formula	system	functional	remark	¹⁸¹Ta isotropic hyperfine constant a [MHz]
corundum (Al2O3)	Ta interstitial defect, charge -1, spin 1, about C1 symmetry, nucleus: Ta with 5 O at 2.14 to 2.23 Å and 2 Al at 2.34 Å, part of the defect and with the most spin	PBEsol on HSE06 geometries	transition-metal guests' couplings missed their lab check; this charge is never the stable one; the ground state is unsure; much of the isotropic part may be the PAW potential's error; the PAW potential made test molecules' isotropic parts too large; the orbital term is left out, and may be large; the isotropic part lacks core polarization	-111